Simulation summary

Crystal & Space group & Functional & Remark & Energy of mixing ΔE_mix (reference states: Na2O and K2O, both in space group P-3m1) [meV atom⁻¹] \\
\hline
K1 Na1 O1 & P3m1 & GGA-PBEsol & doubtful: the cell and its end members may not have kept one structure & -5.769 \\